Calculated properties

We ran HSE06 on Ba5Ga (space group P4/mmm) (remark: doubtful: it includes the strain energy of another functional's geometry) and found that its E_form is -0.1 eV per atom.

We ran SevenNet-l3i5 (machine-learned potential) on BaSrCdP2 (space group Cmc2_1) and found that its E_form is -0.9 eV per atom.

When ordered Cd0.6Hg0.4S0.8Se0.2 (space group Imm2) is calculated with r2SCAN (remark: doubtful), the E_form is -0.4 eV per atom.

When La2Y2In2O (space group I4/mmm) is calculated with MACE-MPA-0 (machine-learned potential), the E_form is -1.2 eV per atom.

When RhNi6Ag (space group P4/mmm) is calculated with PBEsol, the E_form is 0.1 eV per atom.

When Rh3Ga (space group I4/mmm) is calculated with LDA (remark: doubtful: it includes the strain energy of another functional's geometry), the E_form is -0.3 eV per atom.

When HfScRu (space group Pmmm) is calculated with LDA (remark: doubtful: it includes the strain energy of another functional's geometry), the E_form is -0.4 eV per atom.

We ran TM on Cu2CrS4 (space group I-42m) (remark: doubtful: it includes the strain energy of another functional's geometry) and found that its E_form is -0.4 eV per atom.

We ran WC on Tl5AuO2Se (space group P4/mmm) (remark: doubtful: it includes the strain energy of another functional's geometry) and found that its E_form is -0.2 eV per atom.

We ran PET-OMat-S (machine-learned potential) on Mg2Sc2Mn (space group I4/mmm) and found that its E_form is 0.0 eV per atom.

We ran SevenNet-0+D3(BJ) (machine-learned potential) on SnP (space group Cmc21) and found that its E_form is 0.1 eV per atom.

When TiNi5As (space group P4/mmm) is calculated with RPA@r2SCAN, the E_form is -0.3 eV per atom.

We ran SevenNet-l3i5 (machine-learned potential) on AgInMnTe2 (space group I-4m2) and found that its E_form is -0.1 eV per atom.

When Au3In (space group Pmmn) is calculated with PBEsol, the E_form is -0.1 eV per atom.

When Sr2PtIn3Ga4 (space group P-4m2) is calculated with r2SCAN+SOC, the E_form is -0.5 eV per atom.

We ran PBEsol+D3(BJ) on ordered Mg0.5Zn0.5O (space group R-3m) (remark: doubtful: it includes the strain energy of another functional's geometry) and found that its E_form is -2.1 eV per atom.

When Y2Zn2Pb (space group P4/mbm) is calculated with PBEsol, the E_form is -0.5 eV per atom.

We ran HSE06 on BaSe2Te (space group P-421m) and found that its E_form is -1.2 eV per atom.

When K2BaPtO4 (space group I-4m2) is calculated with PBEsol, the E_form is -1.5 eV per atom.

When SnSb3 (space group Pmm2) is calculated with SevenNet-0 (machine-learned potential), the E_form is 0.0 eV per atom.

When ordered TaSnS3.5Se0.5 (space group P3m1) is calculated with HSE06+D3(BJ), the E_form is -0.8 eV per atom.

When AgAuCu3In (space group P-3m1) (ordering with P-3m1 symmetry, 0% of pairs unlike) is calculated with PBEsol, the E_form is 0.0 eV per atom.

We ran SevenNet-l3i5 (machine-learned potential) on an ultrathin sheet of argentous fluoride and found that its E_form is -1.0 eV per atom.

We ran r2SCAN on MnGa2Al6 (space group P-62m) and found that its E_form is 0.0 eV per atom.

When Zr6NiSn2 (space group P-62m) is calculated with PBEsol, the E_form is -0.5 eV per atom.

We ran MACE-MPA-0 (machine-learned potential) on ordered In0.2Al0.8P0.8As0.2 (space group I-4) and found that its E_form is -0.5 eV per atom.

We ran r2SCAN-L on WAu4 (space group I4/m) (remark: doubtful: it includes the strain energy of another functional's geometry) and found that its E_form is 0.5 eV per atom.

We ran PET-OMAD-S (machine-learned potential) on AgAlSiS4 (space group I-4) and found that its E_form is -0.7 eV per atom.

We ran TM on AuCu2Al (space group P4/mmm) (remark: doubtful: it includes the strain energy of another functional's geometry) and found that its E_form is -0.2 eV per atom.

We ran MACE-MPA-0 (machine-learned potential) on ZrWNbC3 (space group P3m1) and found that its E_form is -0.5 eV per atom.

When Ge3PO4F3 (space group P1) is calculated with HSE06 (remark: doubtful: it includes the strain energy of another functional's geometry), the E_form is -2.0 eV per atom.

When ordered TiS1.5Te0.25Se0.25 (space group P1) is calculated with TM (remark: doubtful: it includes the strain energy of another functional's geometry), the E_form is -1.2 eV per atom.